First-principles data

Formula, Case, Functional, Remark, Reaction energy for separately adsorbed reactants and products [eV]
*CHCHCHCO → *CCHCHCO + *H over Ru(0001), -, r2SCAN+rVV10//rev-vdW-DF2, not checked against measurements, -0.41
WOI3* → WI3* + O* on the Si-terminated tetragonal WSi2(112) surface, -, RPBE//rev-vdW-DF2, this method puts whole depositions too far uphill; the surface itself rearranges, -1.15
the reaction chain-C6* → CCCC* + C2* on Al/Ir-terminated IrAl(110), chain-C6: a chain of bare carbon atoms, r2SCAN+rVV10//rev-vdW-DF2, not checked against measurements, -0.60
*Mo(CO) → *Mo + *CO on Mo(110), -, optB88-vdW//rev-vdW-DF2, this method puts whole depositions too far uphill, 0.16